DFT results

- rhombohedral CaSb₂Te₄ (space group R3̄m, #166): r2SCAN+rVV10 Ca RMS displacement per axis at 298 K 0.108 Å, Sb RMS displacement per axis at 298 K 0.121 Å, Te RMS displacement per axis at 298 K 0.107 Å
- tetragonal lutetium oxyiodide (space group P4/nmm, #129): r2SCAN+rVV10 Lu RMS displacement per axis at 298 K 0.081 Å, O RMS displacement per axis at 298 K 0.084 Å, I RMS displacement per axis at 298 K 0.120 Å
- monoclinic Ti₆C₃N₂ (space group C2/m, #12): r²SCAN Ti RMS displacement per axis at 298 K 0.051 Å, C RMS displacement per axis at 298 K 0.057 Å, N RMS displacement per axis at 298 K 0.058 Å
- Ca3GeN (space group Pm-3m): r²SCAN Ca RMS displacement per axis at 298 K 0.109 Å, Ge RMS displacement per axis at 298 K 0.114 Å, N RMS displacement per axis at 298 K 0.081 Å
- Ho2NiB4O10 (space group P21/c): r2SCAN+U Ho RMS displacement per axis at 298 K 0.055 Å, Ni RMS displacement per axis at 298 K 0.058 Å, B RMS displacement per axis at 298 K 0.058 Å, O RMS displacement per axis at 298 K 0.062 Å
- monoclinic Ba₂MgO₃ (space group C2/c, #15): r²SCAN Ba RMS displacement per axis at 298 K 0.093 Å, Mg RMS displacement per axis at 298 K 0.080 Å, O RMS displacement per axis at 298 K 0.107 Å
- tetragonal CoGaTeO₆ (space group P4₂nm, #102): r2SCAN+U Co RMS displacement per axis at 298 K 0.047 Å, Ga RMS displacement per axis at 298 K 0.056 Å, Te RMS displacement per axis at 298 K 0.045 Å, O RMS displacement per axis at 298 K 0.067 Å
- monoclinic NaEr(SO₄)₂ (space group P2₁/m, #11): r²SCAN Na RMS displacement per axis at 298 K 0.143 Å, Er RMS displacement per axis at 298 K 0.083 Å, S RMS displacement per axis at 298 K 0.085 Å, O RMS displacement per axis at 298 K 0.113 Å
- Sr2OTe (space group P4/nmm): r2SCAN+rVV10 Sr RMS displacement per axis at 298 K 0.105 Å, O RMS displacement per axis at 298 K 0.099 Å, Te RMS displacement per axis at 298 K 0.107 Å
- orthorhombic BaEr₂NiO₅ (space group Immm, #71): r2SCAN+U Ba RMS displacement per axis at 298 K 0.088 Å, Er RMS displacement per axis at 298 K 0.061 Å, Ni RMS displacement per axis at 298 K 0.071 Å, O RMS displacement per axis at 298 K 0.086 Å
- rhombohedral Li₄TaNb₃O₁₂ (space group R3, #146): r²SCAN Li RMS displacement per axis at 298 K 0.120 Å, Ta RMS displacement per axis at 298 K 0.058 Å, Nb RMS displacement per axis at 298 K 0.060 Å, O RMS displacement per axis at 298 K 0.079 Å
- α-strontium bromide: r2SCAN+rVV10 Sr RMS displacement per axis at 298 K 0.128 Å, Br RMS displacement per axis at 298 K 0.135 Å